According to MACE-MPA-0 (machine-learned potential), rutile SnO2 [P42/mnm] (at 4.5 GPa) has a minimum optical phonon frequency ω_min at the Γ point (imaginary modes negative) of 92.10 cm⁻¹.